Sr3Au6Sn2Si (#164), 119Sn Mössbauer resonance by r²SCAN => Sn Mössbauer isomer shift with respect to CaSnO3 or SnO2 2.26 mm/s, Sn quadrupole splitting 0.93 mm/s, principal component of the electric field gradient at the tin site -11.2 ×10²¹ V/m², quadrupole asymmetry parameter for tin 0.00
NpFe2Si2 (#139) by r²SCAN => calculated Eg^SOC 0.00 eV